Calculated properties

ZrTi3Cr2Mn6 (P3m1), (20-21) surface | r2SCAN | surface energy: 2.02 J/m2
orthorhombic VCuSi (Pnma, #62) | r2SCAN | density: 6.09 g/cm³ | cohesive energy: 4.69 eV/atom
Ta2Bi2O (P4/nmm) | r2SCAN+rVV10 | volume: 20.7 Å³/atom
tetragonal Mn4Co4Ge7 (I4/mmm, #139) | r2SCAN | magnetic moment: 0.00 μB/atom